DFT results

## GeO2 in the amorphous state, one N2 molecule, at one cell's lowest site, centred 3.13 Å from the nearest atom of the undisturbed glass, closest contact N to O 3.08 Å, at rest
r2SCAN+rVV10 results
remark: a learned potential made the glass
highest harmonic eigenfrequency of the guest with the glass immobilised: 2500 cm-1
2nd highest harmonic frequency of the guest (host atoms fixed): 130 cm-1
3rd highest harmonic eigenfrequency of the guest with the glass immobilised: 100 cm-1
4th highest harmonic normal-mode frequency of the gas species with the glass network fixed: 90 cm-1
5th highest harmonic normal-mode frequency of the gas species with the glass network fixed: 70 cm-1
6th highest harmonic normal-mode frequency of the gas species with the glass network fixed: 50 cm-1